First-principles data

compound	space group	theory	lowest optical phonon at the zone centre (negative if imaginary) [cm⁻¹]
Cu4SbAs	P4mm	PET-MAD-S 1.6 (machine-learned potential)	53.02
tetragonal intermetallic MnPdPt₃Ni₃	P4mm, tetragonal	SevenNet-l3i5 (machine-learned potential)	58.91